First-principles data

PH$_3$ on Si(100)-(2×1) bearing a NH$_2$–H pair on every dimer in the same-side (non-alternating) arrangement along the row, coverage 0.85 × 10¹⁴ cm⁻², molecular state by RPBE-D3//r2SCAN+rVV10 (remark: not checked against measurements) => adsorption energy, defined as E(adsorbate/surface) − E(surface) − E(free adsorbate) -0.20 eV